crystal & space group & case & method & remark & result \\
\hline
Ag2NiCr2Se6 & C2/m & neutral Ag-on-Cr antisite, 33-atom cell, from the pure elements & optB88-vdW & doubtful: it includes the strain energy of another functional's geometry & defect formation enthalpy ΔH$_f$ 1.96 eV \\
2H-NbSe$_2$ & - & chromium incorporated on the niobium sublattice, 1 in 8 & rVV10 & - & ΔE$_{sub}$ 1.19 eV \\
Pb$_2$SrTe$_3$ & C2/m & indium incorporated on the lead sublattice, 1 in 10 & optB88-vdW & doubtful: it includes the strain energy of another functional's geometry & ΔE$_{sub}$ 0.60 eV \\
Al$_2$IrLa & R3m & (11-20) face, 4.4 Å film & LDA & - & work function φ 3.12 eV \\
Mo$_4$PtTa$_5$ & P4/mmm & (1 0 1) face, 9.5 Å film & PET-MAD-S 1.6 (machine-learned potential) & - & surface energy σ 3.22 J/m² \\
AlB2-type HfB2 & P6/mmm & (10-11) surface, 14.9 Å film & r2SCAN+SOC & - & DOS within ~0.2 eV of E$_F$ 0.169 states/eV per atom \\
Ir$_2$MgSc$_3$ & - & (110) thin film, about 9 Å thick (on the ordered crystal's own axes), with Ni for the outermost Ir & PBEsol & - & mean nearest-neighbour distance 2.666 angstrom; vertical distance between the top and bottom atoms 6.769 angstrom; shortest interatomic distance between a substituted site and the remainder of the film 2.513 angstrom \\
Co$_3$PtTi$_4$ & C2/m & - & r2SCAN & doubtful & DOS within ~0.4 eV of E$_F$ 0.805 states/eV per atom; spin polarization around the Fermi energy 43.92 %; largest single-site spin moment (m$_{max}$) 1.582 Bohr magnetons \\
Zn6Te5Se & I222 & - & r2SCAN & - & theoretical density 6.139 g/cm^3; mean nearest-neighbour distance 2.617 angstrom; a-axis length 4.275 angstrom; length of lattice vector b 7.310 angstrom; length of lattice vector c 19.20 angstrom; mean interatomic distance between tellurium and its 4 nearest neighbouring atoms 2.684 angstrom \\
perovskite LaNO$_2$Zr & - & neutral native nitrogen interstitial, 40-atom cell & PBEsol & - & net μ$_{spin}$ per cell 1 Bohr magnetons; largest single-site spin moment (m$_{max}$) 0.203 Bohr magnetons \\
In$_5$S$_2$SeTe$_2$ & R-3m & (11-20) face, 8.3 Å film & HSE06 & - & computed band gap 0.00 eV \\
FSeZn & C2 & (1 0 0) face, 17.0 Å film & r2SCAN+D3(BJ)-ATM & doubtful: it includes the strain energy of another functional's geometry & surface energy σ 0.40 J/m² \\
AsIn$_3$P$_2$ & Pm & antimony incorporated on the phosphorus sublattice (site 3 of 4), 25% Sb & HSE06 & - & computed widest DOS gap near the Fermi level E$_F$ 0.305 eV; computed energy of the lowest unoccupied state relative to the highest occupied state 0.305 eV \\
ferroelectric LiTaO3 & R3c & Ni substituting for Li, 1 in 8 & r2SCAN & doubtful: the moment doesn't fit the electron count, so bands are partly filled on this k-mesh & net μ$_{spin}$ per cell 1.106 Bohr magnetons; largest single-site spin moment (m$_{max}$) 1.404 Bohr magnetons \\
GePdY$_2$ & P2$_1$/m & - & HSEsol & - & DOS within ~0.2 eV of E$_F$ 0.163 states/eV per atom \\
La$_2$O$_5$Te$_2$Zr$_2$ & I4/mmm & - & PBEsol & without LO-TO splitting & ω$_{max}$(Γ) 800 1/cm \\
PoSe & P4/mmm & - & WC & doubtful: the cell and its end members may not have kept one structure & enthalpy of mixing ΔH$_{mix}$ with respect to pure Pm-3m polonium and Pm-3m selenium -2.070 meV per atom \\
Cl$_6$KNa$_2$Y & R3 & - & HSE06 & - & computed band gap 6.84 eV \\
AuNiSb & F-43m & - & MACE-MPA-0 (machine-learned potential) & - & atomic volume 18.9 Å^3/atom \\
Cl$_6$NaTi$_2$ & P-31m & neutral sodium-on-titanium antisite defect, 27-atom cell & GW (G0W0@r2SCAN) & - & computed widest DOS gap near the Fermi level E$_F$ 3.378 eV \\
SeTe$_3$W$_2$ & Pm & - & r2SCAN+D3(BJ) & - & DOS within ~0.2 eV of E$_F$ 0.172 states/eV per atom \\
ZrPtSSe3 & Pm & sheet, 3 layers & optB86b-vdW & doubtful & ionization potential (IP) 5.19 eV \\
Bi$_2$PdZr$_6$ & P31m & tin incorporated on the bismuth sublattice, 1 in 6 & MS-B86bl & doubtful: it includes the strain energy of another functional's geometry & ΔE$_{sub}$ -0.35 eV \\
Sr2Ag2Ge & C2/c & (100) surface, 9.8 Å film & LDA (VWN) & doubtful: it includes the strain energy of another functional's geometry & surface energy σ 0.81 J/m² \\